First-principles data

AuNi3O (Pm-3m, cubic), N on the O site, 1 in every 7 substituted; GGA-PBEsol; density of states within about 0.4 eV of the Fermi level 1.280 states/eV per atom
C5Ti8 (R-3m, rhombohedral), Ge on the C site (site 3 of 3), 1 in every 10 substituted; MS1 (remark: doubtful: the average over energy may be far from the value at the Fermi level itself, and can even change the other way); density of states within about 0.4 eV of the Fermi level 0.503 states/eV per atom
AsAuTe (Pnma, orthorhombic); AM05; density of states within about 0.4 eV of the Fermi level 0.308 states/eV per atom
Mo6GaSi (Pm-3); r2SCAN+SOC; density of states within about 0.4 eV of the Fermi level 0.447 states/eV per atom
Au3Ba2Sb4Sn (C222, orthorhombic), Sr on the Ba site, 1 in every 6 substituted; r²SCAN; density of states within about 0.4 eV of the Fermi level 0.304 states/eV per atom
Ba2Mg17 (R-3m, rhombohedral); r2SCAN+SOC; density of states within about 0.4 eV of the Fermi level 0.478 states/eV per atom
Al9BaPd2 (P6/mmm, hexagonal), neutral Al-on-Pd antisite, cell size N_atoms = 24; r²SCAN; density of states within about 0.4 eV of the Fermi level 0.387 states/eV per atom
Mg2Cu3Ge (R-3m), Si substituting for Ge, 1 in 4; GGA-PBEsol; density of states within about 0.4 eV of the Fermi level 0.263 states/eV per atom
AgPt2 (P3, trigonal), Au on the Pt site (site 1 of 4), 1 in every 24 substituted; HSEsol; density of states within about 0.4 eV of the Fermi level 0.545 states/eV per atom
Co7Ta (Fm-3m, cubic); GGA-PBEsol; density of states within about 0.4 eV of the Fermi level 1.194 states/eV per atom; spin polarisation near the Fermi level -40.36 %; largest spin moment on one atom 1.794 μB
MgRu6As4 (P-6m2); r²SCAN; density of states within about 0.4 eV of the Fermi level 0.599 states/eV per atom
HfMoN (P3m1, trigonal), C on the N site, 1 in every 9 substituted; r²SCAN; density of states within about 0.4 eV of the Fermi level 0.350 states/eV per atom
BaLaO (P4/nmm), Gd substituting for La, 1 in 8; HISS (remark: doubtful: the cell isn't fully relaxed); density of states within about 0.4 eV of the Fermi level 0.645 states/eV per atom; spin polarisation near the Fermi level 7.72 %; net spin moment of the cell 7.386 μB; largest spin moment on one atom 6.970 μB
ZrIr2In (P4/mmm), neutral Zr vacancy, 32-atom cell; r2SCAN+SOC; density of states within about 0.4 eV of the Fermi level 0.344 states/eV per atom
BaNPt (P42/mmc, tetragonal), Au on the Pt site, 1 in every 8 substituted; HSEsol; density of states within about 0.4 eV of the Fermi level 0.261 states/eV per atom
CoHfInRh (I-4m2, tetragonal), Fe on the Co site, 1 in every 8 substituted; GGA-PBEsol; density of states within about 0.4 eV of the Fermi level 0.540 states/eV per atom; spin polarisation near the Fermi level -2.91 %; net spin moment of the cell 0.197 μB; largest spin moment on one atom 1.165 μB
CaP2Pt4 (P42/mnm, tetragonal); LAK; density of states within about 0.4 eV of the Fermi level 0.432 states/eV per atom
AuNiPd2 (P4/mmm, tetragonal), Hg on the Au site, 1 in every 8 substituted; r2SCAN-L; density of states within about 0.4 eV of the Fermi level 0.888 states/eV per atom; net spin moment of the cell 10.54 μB; largest spin moment on one atom 0.908 μB
Zr3S3Se2Te (P3m1); r2SCAN+SOC; density of states within about 0.4 eV of the Fermi level 0.236 states/eV per atom
Al5IrTi (P4/mmm, tetragonal), Ag on the Ir site, 1 in every 4 substituted; GGA-PBEsol; density of states within about 0.4 eV of the Fermi level 0.478 states/eV per atom
Ti5V8 (R-3m, rhombohedral), neutral vanadium vacancy (12-fold site), cell size N_atoms = 52; r²SCAN; density of states within about 0.4 eV of the Fermi level 1.387 states/eV per atom
Ag4GeSb3Te8 (R-3m, rhombohedral), Se on the Te site (next to 3 Ag and 3 Sb), doped with 12.5% selenium; r2SCAN+SOC; density of states within about 0.4 eV of the Fermi level 0.272 states/eV per atom
Co3Ni3Pt2 (P-4m2, tetragonal); GGA-PBEsol; density of states within about 0.4 eV of the Fermi level 1.234 states/eV per atom; spin polarisation near the Fermi level -54.81 %; largest spin moment on one atom 1.812 μB
CN2Zr3 (P-6m2, hexagonal), Mo on the Zr site (site 2 of 4), doped with 5.56% molybdenum; GGA-PBEsol; density of states within about 0.4 eV of the Fermi level 0.263 states/eV per atom
HfNbN2 (Pbcm), neutral Hf vacancy, 32-atom cell; GGA-PBEsol; density of states within about 0.4 eV of the Fermi level 0.340 states/eV per atom
AsLa4PSb2 (P2/m, monoclinic); r2SCAN+D3(BJ)+SOC; density of states within about 0.4 eV of the Fermi level 0.131 states/eV per atom
SSnTe (Pmc21, orthorhombic); HSE06+D3(BJ); density of states within about 0.4 eV of the Fermi level 0.108 states/eV per atom
Ni3PdSe6 (R3, rhombohedral), neutral Se vacancy (site 2 of 2), cell size N_atoms = 30; HSE; density of states within about 0.4 eV of the Fermi level 0.414 states/eV per atom
Hf3Ni2Si3Ge (Cm); HSE; density of states within about 0.4 eV of the Fermi level 0.263 states/eV per atom; energy of mixing from Hf3Ni2Si4 and Hf3Ni2Ge4 in the C2/m structure -4.462 meV/atom
AgAuIn4 (P4/mmm, tetragonal), neutral Ag vacancy, cell size N_atoms = 24; GGA-PBEsol; density of states within about 0.4 eV of the Fermi level 0.370 states/eV per atom
A15 Cr3Ge, Mg on the Ge site, 1 in every 8 substituted; LDA; density of states within about 0.4 eV of the Fermi level 0.713 states/eV per atom
B4Ta3 (Immm, orthorhombic), Pb on the Ta site (7-fold site), 1 in every 15 substituted; GGA-PBEsol; density of states within about 0.4 eV of the Fermi level 0.280 states/eV per atom